Simulation summary

Task: estimate the HSE result for Cd3BiClI2 in Pm.
Answer: theoretical band gap 0.7 eV

Q: What does PET-OMat-S (machine-learned potential) give for Ba₂SrZnS₄ in Cmmm?
A: The formation energy is -1.5 eV/atom.

Q: What does PET-MAD-S 1.6 (machine-learned potential) give for ordered Mo₀.₂₅W₀.₇₅O₃ in Pm ((001) biaxial strain, ε = -0.8%)?
A: The lowest optical phonon at the zone centre (negative if imaginary) is -82.95 cm⁻¹.

Task: estimate the PET-OMAD-S (machine-learned potential) result for HfV3P2 in I4mm (remark: without LO-TO splitting).
Answer: highest zone-center phonon frequency 418 cm-1